Simulation summary

Compound, Method, Remark, Allen-Feldman thermal conductivity at 300 K [W/(m K)], Thermal diffusivity at 300 K [mm²/s]
glassy Si-O-N (N/(N+O) = 0.73), r²SCAN+rVV10, a learned potential made the glass; this method failed its lab check; its conductivities tend to be low, 1.29, 0.644
"glassy silicon-boron-carbon-nitrogen (11 at.% Si, 26 at.% B, 54 at.% C and 9 at.% N, density 2.165 g/cm³)", r²SCAN+rVV10, a learned potential made the glass; this method failed its lab check; its conductivities tend to be low, 1.34, 0.729
"glassy Ge–Te–Se (25 at.% Ge, 20 at.% Te and 55 at.% Se)", r²SCAN+rVV10, a learned potential made the glass; this method failed its lab check; its conductivities tend to be low, 0.130, 0.108
"glassy Si-Sr-Al-O-N (cation ratio Si:Sr:Al = 70:24:6, N/(N+O) = 0.68)", r²SCAN+rVV10, a learned potential made the glass; this method failed its lab check; its conductivities tend to be low, 0.835, 0.434
"glassy Al-Si-O-N (cation ratio Al:Si = 75:25, N/(N+O) = 0.5)", r²SCAN+rVV10, a learned potential made the glass; this method failed its lab check; its conductivities tend to be low, 1.46, 0.621
glassy Nb0.54Hf0.46Ox, r²SCAN+rVV10, a learned potential made the glass; this method failed its lab check; its conductivities tend to be low, 0.743, 0.324
"glassy Ge–As–S (29 at.% Ge, 34 at.% As and 37 at.% S)", r²SCAN+rVV10, a learned potential made the glass; this method failed its lab check; its conductivities tend to be low, 0.194, 0.130
"glassy Ge–Si–Sb–Te (24 at.% Ge, 16 at.% Si, 15 at.% Sb and 45 at.% Te)", r²SCAN+rVV10, a learned potential made the glass; this method failed its lab check; its conductivities tend to be low, 0.145, 0.117